DFT results

According to WC, the (110) surface of Nb5Ru3 [P4/mmm] (9.0 Å film) has a work function φ of 3.91 eV.

According to hybrid DFT (HSE06), Ba2Cd(110) surface [No. 139] (14.8-Å-thick slab) has a work function φ of 2.51 eV.

According to DFT (r2SCAN), MnCu2Ga(110) surface [No. 225] (4.1-Å-thick slab) has a work function φ of 4.45 eV.

According to HSE06+D3(BJ), a sheet of NbF4 [I4/mmm] (2 layers) has a work function φ of 5.61 eV.

According to HISS, MnPdS2(10-10) surface [No. 166] (3.6-Å-thick slab) (remark: doubtful: this k-mesh is coarse for a metal) has a work function φ of 5.15 eV.

At the DFT (r2SCAN) level, Mn3Pt2Ni5(110) surface [No. 47] (6.3-Å-thick slab) shows a work function φ of 4.71 eV.

According to DFT-PBEsol, a (100) film of ThPd2Ge2 (thickness: approx. 8 Å) has a work function φ of 4.23 eV.

At the r2SCAN+SOC level, Ta3Ru4Al(110) surface [No. 123] (6.5-Å-thick slab) shows a work function φ of 4.72 eV.